DFT results

crystal; symmetry; system; functional; remark; result; measured
rhombohedral CdCl₂; R3̄m; -; PET-OMAD-S+D3(BJ) (machine-learned potential); -; formation energy -1.2 eV per atom; formation enthalpy = -391.5 kJ/mol (298 K)
tetragonal AlNiCoTi; P4mm; (110)-oriented surface, thickness t = 6.2 Å; DFT-PBEsol; -; "mean distance to the nearest neighbour 2.425 Å; distance between the film's outermost nuclei 4.310 Å; shortest distance between two atoms 2.336 Å"; -
Sn2GeSi; R3m; -; PET-MAD-S 1.6+D3(BJ) (machine-learned potential); -; volume 28 Å³ per atom; -
trigonal Zn₄S₃Te; P3m1; (112̄0)-oriented surface, thickness t = 7.8 Å; RPBE; -; ionization potential 5.4 eV; -
orthorhombic LiB₄Ge; Pmmm; neutral Li antisite on the Ge site, supercell size: 24 atoms; DFT-PBE; -; density of states within about 0.4 eV of the Fermi level 0.251 states/eV per atom; -
orthorhombic Au₂Ag; Immm; -; DFT-PBEsol; -; "density of states within about 0.2 eV of the Fermi level 0.260 states/eV per atom; mean Fermi velocity 12.17 10⁵ m/s"; -
rhombohedral Cd₅S₄Se; R3m; (112̄0)-oriented surface, thickness t = 8.5 Å; HSE06@PBE; -; electron affinity 4.2 eV; -
rhombohedral CdCs₄AsP; R3m; Bi replacing Cd, substitution level 1/4; DFT-PBEsol; -; "lattice constant a 6.210 Å; lattice constant c 28.00 Å; mean distance from the doped site to its 2 nearest neighbours 2.639 Å; change in volume per atom -0.312 %"; -
beta-Si₃N₄; -; (0001)-oriented surface, thickness t = 4.4 Å; PBE+D3; doubtful: it includes the strain energy of another functional's geometry; surface energy 3.2 J/m²; Si3N4 (phase not stated): mean surface energy = 1.8 J/m² (clean powder)
ThMnSe3; Cmcm; P substituting for Se (5-fold site), 16.7% P; DFT-PBEsol; not the ground state; "lattice constant a 3.925 Å; lattice constant b 11.16 Å; lattice constant c 9.404 Å; mean distance from the doped site to its 5 nearest neighbours 2.712 Å; change in volume per atom -9.382 %"; -
B1 InN; -; (001)-oriented surface, thickness t = 13.9 Å; DFT-PBE; doubtful; density of states within about 0.2 eV of the Fermi level 0.050 states/eV per atom; -
trigonal ZnCdMgO₃; P3m1; (112̄0)-oriented surface, thickness t = 6.7 Å; DFT-PBE; -; surface energy 0.8 J/m²; -
2H-SiGe; -; As replacing Ge, x_As = 25%; PBE0; doubtful; "net spin moment of the cell 0.375 μB; largest spin moment on one atom 0.066 μB"; -
rhombohedral Si₂CGe; R3m; (112̄0)-oriented surface, thickness t = 5.1 Å; PBE+D3(BJ); doubtful: it includes the strain energy of another functional's geometry; surface energy 1.0 J/m²; -
BiSb3S3Te3; -; sheet; DFT (LDA); doubtful; electron affinity 5.0 eV; -
NiBr₂; -; Te replacing Br in a sheet, substitution level 1/24; DFT-r2SCAN; -; "lattice constant a 3.665 Å; height between the outermost atoms 2.977 Å; mean distance from the doped site to its 3 nearest neighbours 2.614 Å; change in area per atom -0.003 %"; -
WGeSi; I4mm; (100) surface, 6.6 Å film; DFT-PBE; -; work function 4.8 eV; -
trigonal Pt₃SSe₅; P31m; -; DFT-HSE06; doubtful: the step to a band edge, which was taken from another method's bands, may not hold here; computed band gap 0.0 eV; -
Ga2Al2P3As; Pm; under +3.6% of biaxial strain in the (100) plane ({0001} on the underlying hexagonal axes); DFT-PBEsol; -; "lattice constant a 6.668 Å; lattice constant b 4.038 Å; lattice constant c 6.986 Å"; -
HfGeO4; I41/a; Al substituting for Ge, 1 in 4; DFT-PBE; -; "lattice constant a 4.894 Å; lattice constant c 10.55 Å; mean distance from the doped site to its 4 nearest neighbours 1.813 Å; change in volume per atom -0.224 %"; -
trigonal Co₃Rh₂Ru; P3m1; -; DFT (LDA); -; "density of states within about 0.4 eV of the Fermi level 1.203 states/eV per atom; spin polarisation near the Fermi level -15.19 %; largest spin moment on one atom 1.800 μB"; -
Hf2TiSiO8; I-4m2; -; DFT-PBE; -; "lattice constant a 6.714 Å; lattice constant c 6.203 Å; density 6.661 g/cm³; mean distance to the nearest neighbour 1.792 Å; mean distance from Hf to its 4 nearest neighbours 2.127 Å"; -
β-SiC; -; (110)-oriented surface, 15.4 Å layer with hydrogen surface passivation; DFT-PBE; doubtful: it includes the strain energy of another functional's geometry; surface energy relative to the bulk and H2 molecules -0.064 J/m²; -
monoclinic TaLuO₄; Pc; (010)-oriented surface, thickness t = 15.3 Å; DFT-PBE; -; electron affinity 3.4 eV; -